Simulation summary

Mg3Se2S (Immm); r2SCAN; m_h* (∥ a): 0.30 m_e; hole eff. mass (b direction): 1.3 m_e; hole effective mass along c: 31 m_e